DFT results

crystal, symmetry, system, method, volume per atom [Å³/atom]
Fe2Pt5Ni3, #12, -1% uniaxial strain along [010], MACE-MPA-0 (machine-learned potential), 13.7
NiAs-type BeSe, -, at 4 GPa, GFN1-xTB (tight binding), 14.6
NiMn2TiO6, #146, -, PET-OMat-S (machine-learned potential), 10.6
FeCo7, #225, -, PBEsol, 10.5
Cd3In, #221, +0.8% biaxial strain in the (001) plane, WC, 22.3
Pb2CGe, #160, +0.75% uniaxial strain along [0001], PET-OMat-S (machine-learned potential), 26.2
C2H3AgClN, #11, at 4.5 GPa, r²SCAN+D3(BJ), 11.0
NaLaTi2O6, #123, at 2.5 GPa, r2SCAN, 11.6